{"compound": "gas-phase reaction Hf(MeCp)2(CH3)2 + HOSiH2OSiH2OH → Hf(OSiH2OSiH2OH)(MeCp)2(CH3) + CH4", "system": "second reactant: a molecular model of a pair of neighbouring silanols; surface modeled: silica", "method": "ωB97X-D3(BJ)", "Hf-O bond length in the first product (bond formed by the reaction) [Å]": 1.98, "MBO of the newly formed Hf–O bond in product 1": 0.92, "Hf Hirshfeld charge (first product) [e]": 0.58, "new H–C bond length in the second product [Å]": 1.10, "MBO(H–C) for the new bond in the second product": 1.00}
{"compound": "the first intermediate in the aqueous cleavage of the Hf-O bond of Hf(OH)3-OHf(OH)3 (a cluster model of HfO2) by HF2⁻", "system": "3 further explicit waters, etchant at 1 mol/L, a path on which the metal first binds the new group; at this point: with the bond whole and a new group other than water on the metal", "method": "B3LYP-D4/C-PCM", "interatomic distance r(Hf-O) for the bond to the departing group [Å]": 1.976, "new Hf–F bond length [Å]": 2.034, "angle between the newly formed bond and the leaving-group bond [°]": 100}
{"compound": "reactant complex of the gas-phase reaction Hf(CH3O)(MeCp)2(CH3) + SiH3OH → Hf(OSiH3)(MeCp)2(CH3) + CH3OH", "system": "singlet; second reactant: a molecular model of a lone silanol, in its smallest model; surface modeled: silica", "method": "ωB97X-D3(BJ)", "Hf-O internuclear distance for the bond broken in going from reactants to products [Å]": 2.01, "Hf-O Mayer bond order (bond broken by the reaction)": 0.83, "H-O internuclear distance for the bond broken in going from reactants to products [Å]": 0.99, "H-O Mayer bond order (bond broken by the reaction)": 0.87, "d(Hf–O) for the bond formed by the reaction [Å]": 4.06, "Hf-O Mayer bond order (bond formed by the reaction)": 0.03}
{"compound": "transition state of the gas-phase reaction Hf(CH3O)3Cp + Si(NH2)4 → Hf(CH3O)2(NH2)Cp + Si(NH2)3(OCH3)", "system": "singlet path, step 1 of 2; second reactant: a molecular model of an amino group; surface modeled: silicon nitride", "method": "ωB97X-D3(BJ)", "remark": "another of the model's groups binds in the highest saddle, which may lie too low", "Hf-O internuclear distance for the bond broken in going from reactants to products [Å]": 2.21, "Hf-O Mayer bond order (bond broken by the reaction)": 0.50, "Si-N internuclear distance for the bond broken in going from reactants to products [Å]": 1.80, "Si-N Mayer bond order (bond broken by the reaction)": 0.97, "d(Hf–N) for the bond formed by the reaction [Å]": 2.38, "Hf-N Mayer bond order (bond formed by the reaction)": 0.45}
{"compound": "gas-phase reaction Hf(MeCp)2(CH3)2 + B(OH)(OSiH3)2 → Hf(OB(OSiH3)2)(MeCp)2(CH3) + CH4", "system": "second reactant: a molecular model of boron's hydroxyl; surface modeled: silica", "method": "ωB97X-D3(BJ)", "Hf-O bond length in the first product (bond formed by the reaction) [Å]": 1.99, "MBO of the newly formed Hf–O bond in product 1": 0.86, "Hf Hirshfeld charge (first product) [e]": 0.58, "new H–C bond length in the second product [Å]": 1.10, "MBO(H–C) for the new bond in the second product": 1.00}